Computed values

r²SCAN + spin-orbit coupling predicts that LaLi$_{3}$Te$_{3}$ [R$\bar{3}$, no. 148] has a spin splitting of the valence band of 0.00 meV, a valence-band spin-splitting coefficient α of 0.00 eV Å, a magnitude of the conduction-band spin splitting of 0.00 meV and a linear spin-splitting coefficient of the conduction band of 0.00 eV Å.
r²SCAN + spin-orbit coupling predicts that RbK3ZnSb2 [P63/mmc] has a spin splitting of the valence band of 0.00 meV, a valence-band spin-splitting coefficient α of 0.00 eV Å, a magnitude of the conduction-band spin splitting of 0.00 meV and a linear spin-splitting coefficient of the conduction band of 0.00 eV Å.
r²SCAN + spin-orbit coupling gives InBS$_{2}$ [R$\bar{3}$m, no. 166] a spin splitting of the valence band of 0.00 meV, a valence-band spin-splitting coefficient α of 0.00 eV Å, a magnitude of the conduction-band spin splitting of 0.00 meV and a linear spin-splitting coefficient of the conduction band of 0.00 eV Å.
r²SCAN + spin-orbit coupling predicts that ZrRb$_{2}$I$_{4}$Br$_{2}$ [I4/mmm, no. 139] has a spin splitting of the valence band of 0.00 meV, a valence-band spin-splitting coefficient α of 0.00 eV Å, a magnitude of the conduction-band spin splitting of 0.00 meV and a linear spin-splitting coefficient of the conduction band of 0.00 eV Å.
r²SCAN + spin-orbit coupling predicts that C16H19BrN2O [P-1] has a spin splitting of the valence band of 0.00 meV, a valence-band spin-splitting coefficient α of 0.00 eV Å, a magnitude of the conduction-band spin splitting of 0.00 meV and a linear spin-splitting coefficient of the conduction band of 0.00 eV Å.
r²SCAN + spin-orbit coupling gives C$_{4}$H$_{3}$N$_{3}$O$_{4}$Zn [Pca2$_{1}$, no. 29] a spin splitting of the valence band of 0.00 meV and a magnitude of the conduction-band spin splitting of 0.00 meV.
r²SCAN + spin-orbit coupling predicts that Sn$_{2}$ZnNa$_{6}$ [C2/m, no. 12] has a spin splitting of the valence band of 0.00 meV, a valence-band spin-splitting coefficient α of 0.00 eV Å, a magnitude of the conduction-band spin splitting of 0.00 meV and a linear spin-splitting coefficient of the conduction band of 0.00 eV Å.
r²SCAN + spin-orbit coupling predicts that ScNaF$_{4}$ [P3$_{1}$, no. 144] has a spin splitting of the valence band of 4 meV and a magnitude of the conduction-band spin splitting of 6 meV.
r²SCAN + spin-orbit coupling gives C20H16Cl2N2O4Zn2 [P-1] a spin splitting of the valence band of 0.00 meV, a valence-band spin-splitting coefficient α of 0.00 eV Å, a magnitude of the conduction-band spin splitting of 0.00 meV and a linear spin-splitting coefficient of the conduction band of 0.00 eV Å.
r²SCAN + spin-orbit coupling predicts that HfAgRbSeS$_{2}$ [P2$_{1}$/m, no. 11] has a spin splitting of the valence band of 0.00 meV, a valence-band spin-splitting coefficient α of 0.00 eV Å, a magnitude of the conduction-band spin splitting of 0.00 meV and a linear spin-splitting coefficient of the conduction band of 0.00 eV Å.
r²SCAN + spin-orbit coupling predicts that Sr2P7Cl [C2/c] has a spin splitting of the valence band of 0.00 meV, a valence-band spin-splitting coefficient α of 0.00 eV Å, a magnitude of the conduction-band spin splitting of 0.00 meV and a linear spin-splitting coefficient of the conduction band of 0.00 eV Å.
r²SCAN + spin-orbit coupling predicts that Re$_{3}$TlS$_{4}$Cl$_{2}$ [P$\bar{1}$, no. 2] has a spin splitting of the valence band of 0.00 meV, a valence-band spin-splitting coefficient α of 0.00 eV Å, a magnitude of the conduction-band spin splitting of 0.00 meV and a linear spin-splitting coefficient of the conduction band of 0.00 eV Å.
r²SCAN + spin-orbit coupling predicts that AgTe$_{3}$I [Pmna, no. 53] has a spin splitting of the valence band of 0.00 meV, a valence-band spin-splitting coefficient α of 0.00 eV Å, a magnitude of the conduction-band spin splitting of 0.00 meV and a linear spin-splitting coefficient of the conduction band of 0.00 eV Å.
r²SCAN + spin-orbit coupling gives Fr2CaAt4 [I4/mmm] a spin splitting of the valence band of 0.00 meV, a valence-band spin-splitting coefficient α of 0.00 eV Å, a magnitude of the conduction-band spin splitting of 0.00 meV and a linear spin-splitting coefficient of the conduction band of 0.00 eV Å.
r²SCAN + spin-orbit coupling gives Ba$_{3}$BAsS$_{7}$ [Pnma, no. 62] a spin splitting of the valence band of 0.00 meV, a valence-band spin-splitting coefficient α of 0.00 eV Å, a magnitude of the conduction-band spin splitting of 0.00 meV and a linear spin-splitting coefficient of the conduction band of 0.00 eV Å.
r²SCAN + spin-orbit coupling predicts that BaCs$_{6}$F$_{8}$ [Fm$\bar{3}$m, no. 225] has a spin splitting of the valence band of 0.00 meV, a valence-band spin-splitting coefficient α of 0.00 eV Å, a magnitude of the conduction-band spin splitting of 0.00 meV and a linear spin-splitting coefficient of the conduction band of 0.00 eV Å.
r²SCAN + spin-orbit coupling predicts that OsC3O3Cl2 [C2/m] has a spin splitting of the valence band of 0.00 meV, a valence-band spin-splitting coefficient α of 0.00 eV Å, a magnitude of the conduction-band spin splitting of 0.00 meV and a linear spin-splitting coefficient of the conduction band of 0.00 eV Å.
r²SCAN + spin-orbit coupling gives TlHSO4 [P21/m] a spin splitting of the valence band of 0.00 meV, a valence-band spin-splitting coefficient α of 0.00 eV Å, a magnitude of the conduction-band spin splitting of 0.00 meV and a linear spin-splitting coefficient of the conduction band of 0.00 eV Å.
r²SCAN + spin-orbit coupling predicts that Ni$_{3}$Nb$_{2}$S$_{8}$ [Pbam, no. 55] has a spin splitting of the valence band of 0.00 meV, a valence-band spin-splitting coefficient α of 0.00 eV Å, a magnitude of the conduction-band spin splitting of 0.00 meV and a linear spin-splitting coefficient of the conduction band of 0.00 eV Å.
r²SCAN + spin-orbit coupling predicts that CuTl$_{2}$LiS$_{2}$ [Ibam, no. 72] has a spin splitting of the valence band of 0.00 meV, a valence-band spin-splitting coefficient α of 0.00 eV Å, a magnitude of the conduction-band spin splitting of 0.00 meV and a linear spin-splitting coefficient of the conduction band of 0.00 eV Å.
r²SCAN + spin-orbit coupling predicts that SrCaTiO4 [I4mm] has a spin splitting of the valence band of 0.00 meV and a magnitude of the conduction-band spin splitting of 0.00 meV.
r²SCAN + spin-orbit coupling gives CaYCuSeS2 [Cmcm, no. 63] a spin splitting of the valence band of 0.00 meV, a valence-band spin-splitting coefficient α of 0.00 eV Å, a magnitude of the conduction-band spin splitting of 0.00 meV and a linear spin-splitting coefficient of the conduction band of 0.00 eV Å.
r²SCAN + spin-orbit coupling gives Sn$_{2}$Ba$_{5}$As$_{6}$ [Pbam, no. 55] a spin splitting of the valence band of 0.00 meV, a valence-band spin-splitting coefficient α of 0.00 eV Å, a magnitude of the conduction-band spin splitting of 0.00 meV and a linear spin-splitting coefficient of the conduction band of 0.00 eV Å.
r²SCAN + spin-orbit coupling predicts that KVO2(SO4) [P212121] has a spin splitting of the valence band of 3 meV and a magnitude of the conduction-band spin splitting of 0.00 meV.
r²SCAN + spin-orbit coupling gives SiAsSe [Pnna, no. 52] a spin splitting of the valence band of 0.00 meV, a valence-band spin-splitting coefficient α of 0.00 eV Å, a magnitude of the conduction-band spin splitting of 0.00 meV and a linear spin-splitting coefficient of the conduction band of 0.00 eV Å.
r²SCAN + spin-orbit coupling gives C$_{10}$H$_{10}$Cl$_{2}$O$_{3}$ [P2$_{1}$, no. 4] a spin splitting of the valence band of 0.00 meV and a magnitude of the conduction-band spin splitting of 0.00 meV.
r²SCAN + spin-orbit coupling gives Pt$_{3}$NbMg$_{2}$Sb$_{3}$ [Cc, no. 9] a spin splitting of the valence band of 13 meV, a valence-band spin-splitting coefficient α of 0.38 eV Å, a magnitude of the conduction-band spin splitting of 0.00 meV and a linear spin-splitting coefficient of the conduction band of 0.19 eV Å.
r²SCAN + spin-orbit coupling gives Rb3Li2PbCl9 [P-3m1] a spin splitting of the valence band of 0.00 meV, a valence-band spin-splitting coefficient α of 0.00 eV Å, a magnitude of the conduction-band spin splitting of 0.00 meV and a linear spin-splitting coefficient of the conduction band of 0.00 eV Å.
r²SCAN + spin-orbit coupling predicts that Bi$_{4}$Sr$_{3}$BaO$_{12}$ [P1, no. 1] has a spin splitting of the valence band of 4 meV, a magnitude of the conduction-band spin splitting of 13 meV and a linear spin-splitting coefficient of the conduction band of 0.42 eV Å.
r²SCAN + spin-orbit coupling predicts that NpCa$_{2}$LiN$_{4}$ [I4/mmm, no. 139] has a spin splitting of the valence band of 0.00 meV, a valence-band spin-splitting coefficient α of 0.00 eV Å, a magnitude of the conduction-band spin splitting of 0.00 meV and a linear spin-splitting coefficient of the conduction band of 0.00 eV Å.
r²SCAN + spin-orbit coupling gives Be$_{3}$ZnTlF$_{9}$ [P$\bar{6}$c2, no. 188] a spin splitting of the valence band of 6 meV and a magnitude of the conduction-band spin splitting of 0.00 meV.
r²SCAN + spin-orbit coupling predicts that InRbH$_{2}$ [Cmcm, no. 63] has a spin splitting of the valence band of 0.00 meV, a valence-band spin-splitting coefficient α of 0.00 eV Å, a magnitude of the conduction-band spin splitting of 0.00 meV and a linear spin-splitting coefficient of the conduction band of 0.00 eV Å.